First-principles data

The (101) surface of calcium-ferrite-type CaGa2O4 (terminated by O (out of GaO) over O, Ga (out of GaO) and Ca, from the bulk band edges) was studied in HSE06, where its ionization energy equals 8.37 eV.